DFT results

| formula | symmetry | case | method | remark | result |
|---|---|---|---|---|---|
| MgO (magnesium monoxide) | Fm-3m | Pb(Mg) center, charge state +2, free-carrier scattering neglected | PBEsol (partly with r²SCAN force constants) + T-matrix and Boltzmann transport | the same calculation in r2SCAN missed its lab check on dopants that give free carriers; the defect's scattering is probably a little low | lattice contribution to the thermal conductivity at 300 K with 1 × 10¹⁷ defects per cm³ 54.2 W/(m·K); lattice thermal conductivity κL (300 K, 1e18 defects/cm³) 53.7 W/(m·K); κ_lat(300 K) at a defect concentration of 1×10¹⁹ cm⁻³ 49.9 W/(m·K); lattice thermal conductivity at 300 K for a defect concentration of 1 × 10²⁰ cm⁻³ 34.2 W/(m·K); phononic thermal conductivity at 300 K with 1 × 10²¹ defects per cubic centimetre 12.0 W/(m·K) |
| ZnInGaO4 | R3m | Gd on Ga's site, ordered model, neutral, 1e20 defects/cm³ | HSE06 (partly with r²SCAN force constants) + T-matrix and Boltzmann transport | the same calculation in r2SCAN missed its lab check; the real, disordered material conducts heat much less well | κ_lat perpendicular to c at 300 K 22.0 W/(m·K); lattice thermal conductivity along the c axis at 300 K 15.4 W/(m·K) |
| wurtzite beryllium monoxide | - | As(O) center, neutral charge state, 1 unpaired electron, defect concentration 1 × 10²⁰ cm⁻³ | r²SCAN + T-matrix and Boltzmann transport | this method missed its lab check; leaves out scattering by the defect's spin or reorientation | κ_lat perpendicular to c at 300 K 109 W/(m·K); lattice thermal conductivity along the c axis at 300 K 124 W/(m·K) |
| w-aluminium nitride | - | Pt(Al) center, charge state +1, 2 unpaired electrons, free-carrier scattering neglected, directionally averaged | r²SCAN + T-matrix and Boltzmann transport | this method missed its lab check on dopants that give free carriers; the defect's scattering is probably a little low; leaves out scattering by the defect's spin or reorientation | lattice contribution to the thermal conductivity at 300 K with 1 × 10¹⁷ defects per cm³ 340 W/(m·K); lattice thermal conductivity κL (300 K, 1e18 defects/cm³) 321 W/(m·K); κ_lat(300 K) at a defect concentration of 1×10¹⁹ cm⁻³ 250 W/(m·K); lattice thermal conductivity at 300 K for a defect concentration of 1 × 10²⁰ cm⁻³ 107 W/(m·K); phononic thermal conductivity at 300 K with 1 × 10²¹ defects per cubic centimetre 24.2 W/(m·K) |
| beta-trisilicon tetranitride | - | Hf(Si) center, -2 charge state, excluding phonon scattering by free carriers, isotropic average | PBEsol (partly with r²SCAN force constants) + T-matrix and Boltzmann transport | the same calculation in r2SCAN missed its lab check on dopants that give free carriers; the defect's scattering is probably a little low; rough, as it's largely extrapolated to long waves; this method makes the pure crystal's conductivity far too high | phononic thermal conductivity at 300 K with 1 × 10²¹ defects per cubic centimetre 12.7 W/(m·K) |
| sphalerite zinc monoselenide | - | Si(Zn) center, [defect] = 1×10²⁰ cm⁻³, q = +2, ignoring scattering from mobile carriers | HSE06 (partly with r²SCAN force constants) + T-matrix and Boltzmann transport | the same calculation in r2SCAN missed its lab check on dopants that give free carriers; the defect's scattering is probably a little low | lattice thermal conductivity at 300 K with a boundary scattering length of 20 nm 3.16 W/(m·K); lattice thermal conductivity at 300 K with a boundary scattering length of 100 nm 5.81 W/(m·K); lattice thermal conductivity at 300 K with a boundary scattering length of 1000 nm 9.65 W/(m·K) |
| α-gallium sesquioxide | R-3c | Si(i) center, +4 charge state, excluding phonon scattering by free carriers, isotropic average | PBEsol (partly with r²SCAN force constants) + T-matrix and Boltzmann transport | the same calculation in r2SCAN missed its lab check on dopants that give free carriers; the defect's scattering is probably a little low | lattice contribution to the thermal conductivity at 300 K with 1 × 10¹⁷ defects per cm³ 15.2 W/(m·K); lattice thermal conductivity κL (300 K, 1e18 defects/cm³) 15.2 W/(m·K); κ_lat(300 K) at a defect concentration of 1×10¹⁹ cm⁻³ 14.5 W/(m·K); lattice thermal conductivity at 300 K for a defect concentration of 1 × 10²⁰ cm⁻³ 11.0 W/(m·K); phononic thermal conductivity at 300 K with 1 × 10²¹ defects per cubic centimetre 5.54 W/(m·K) |
| zinc-blende gallium monophosphide | - | Cl(P) center, charge q = 0, with off-site relaxation of Cl, n_def = 1×10²⁰ cm⁻³ | r²SCAN + T-matrix and Boltzmann transport | this method missed its lab check; rough, as an atom is too loosely held to be harmonic | κL (300 K, defect mass perturbation only) 103 W/(m·K); lattice thermal conductivity at 300 K with defect scattering from force-constant changes only 24.0 W/(m·K) |
| cubic boron monoarsenide | - | Ni(B) center, [defect] = 1×10²⁰ cm⁻³, q = +1, ignoring scattering from mobile carriers | PBEsol (partly with r²SCAN force constants) + T-matrix and Boltzmann transport | the same calculation in r2SCAN missed its lab check on dopants that give free carriers; rough, as its electronic state depends on the k-points; the force constants are rough; sensitive to a small gap between the defect's levels | lattice thermal conductivity at 300 K with a boundary scattering length of 20 nm 15.8 W/(m·K); lattice thermal conductivity at 300 K with a boundary scattering length of 100 nm 34.8 W/(m·K); lattice thermal conductivity at 300 K with a boundary scattering length of 1000 nm 54.6 W/(m·K) |
| zinc-blende gallium monoarsenide | F-43m | Ir(Ga) center, defect charge +1, spin moment 1 μB, 1×10²⁰ defects per cm³, phonon-electron scattering not included | r²SCAN + T-matrix and Boltzmann transport | this method missed its lab check on dopants that give free carriers; the defect's scattering is probably a little low; leaves out scattering by the defect's spin or reorientation; rough, as its electronic state depends on the k-points | lattice thermal conductivity at 300 K with a boundary scattering length of 20 nm 5.03 W/(m·K); lattice thermal conductivity at 300 K with a boundary scattering length of 100 nm 8.63 W/(m·K); lattice thermal conductivity at 300 K with a boundary scattering length of 1000 nm 12.0 W/(m·K) |
| monoclinic hafnium(IV) oxide | - | P(O) center, O_3c site, off-site P, defect charge -1, N_def = 1×10²⁰ cm⁻³, scattering by carriers omitted, directional average | PBEsol (partly with r²SCAN force constants) + T-matrix and Boltzmann transport | the same calculation in r2SCAN missed its lab check on dopants that give free carriers; the defect's scattering is probably a little low; the host's anharmonic force constants fit less well than usual | lattice thermal conductivity at 300 K with a boundary scattering length of 20 nm 4.45 W/(m·K); lattice thermal conductivity at 300 K with a boundary scattering length of 100 nm 6.54 W/(m·K); lattice thermal conductivity at 300 K with a boundary scattering length of 1000 nm 8.95 W/(m·K) |
| wurtzite zinc monoxide | - | Ce(Zn) center, +2 charge state, excluding phonon scattering by free carriers, isotropic average | HSE06 (partly with r²SCAN force constants) + T-matrix and Boltzmann transport | the same calculation in r2SCAN missed its lab check on dopants that give free carriers; the defect's scattering is probably a little low | lattice contribution to the thermal conductivity at 300 K with 1 × 10¹⁷ defects per cm³ 54.0 W/(m·K); lattice thermal conductivity κL (300 K, 1e18 defects/cm³) 52.4 W/(m·K); κ_lat(300 K) at a defect concentration of 1×10¹⁹ cm⁻³ 44.0 W/(m·K); lattice thermal conductivity at 300 K for a defect concentration of 1 × 10²⁰ cm⁻³ 24.4 W/(m·K); phononic thermal conductivity at 300 K with 1 × 10²¹ defects per cubic centimetre 8.34 W/(m·K) |
| zinc-blende InP | F-43m | interstitial C, charge +2, no free-carrier scattering, 1e20 defects/cm³ | r²SCAN + T-matrix and Boltzmann transport | this method missed its lab check on dopants that give free carriers; the defect's scattering is probably a little low | lattice thermal conductivity κL at 300 K with the defect modeled as a massless force-constant perturbation 14.8 W/(m·K) |
| rutile germanium(IV) oxide | P4_2/mnm | W(Ge) center, +2 charge state, excluding phonon scattering by free carriers, isotropic average | PBEsol (partly with r²SCAN force constants) + T-matrix and Boltzmann transport | the same calculation in r2SCAN missed its lab check on dopants that give free carriers; the defect's scattering is probably a little low; rough, as a distortion around the defect is nearly unstable | lattice contribution to the thermal conductivity at 300 K with 1 × 10¹⁷ defects per cm³ 44.9 W/(m·K); lattice thermal conductivity κL (300 K, 1e18 defects/cm³) 44.7 W/(m·K); κ_lat(300 K) at a defect concentration of 1×10¹⁹ cm⁻³ 42.6 W/(m·K); lattice thermal conductivity at 300 K for a defect concentration of 1 × 10²⁰ cm⁻³ 31.3 W/(m·K); phononic thermal conductivity at 300 K with 1 × 10²¹ defects per cubic centimetre 13.3 W/(m·K) |
| 3C-carborundum | - | Cr(i) center, charge state +1, 5 unpaired electrons, free-carrier scattering neglected, defect concentration 1 × 10²⁰ cm⁻³ | HSE06 (partly with r²SCAN force constants) + T-matrix and Boltzmann transport | the same calculation in r2SCAN missed its lab check on dopants that give free carriers; the defect's scattering is probably a little low; leaves out scattering by the defect's spin or reorientation; may not be converged in the phonon mesh | lattice thermal conductivity at 300 K with a boundary scattering length of 20 nm 27.7 W/(m·K); lattice thermal conductivity at 300 K with a boundary scattering length of 100 nm 56.9 W/(m·K); lattice thermal conductivity at 300 K with a boundary scattering length of 1000 nm 100 W/(m·K) |
| bixbyite diindium trioxide | - | Mn(In) center, In site of C2 symmetry, q = +2, 2 unpaired e⁻, no free-carrier scattering, nd = 1×10²⁰ cm⁻³ | PBEsol (partly with r²SCAN force constants) + T-matrix and Boltzmann transport | the same calculation in r2SCAN missed its lab check on dopants that give free carriers; the defect's scattering is probably a little low; leaves out scattering by the defect's spin or reorientation | lattice thermal conductivity at 300 K with defect scattering from force-constant changes only 11.1 W/(m·K) |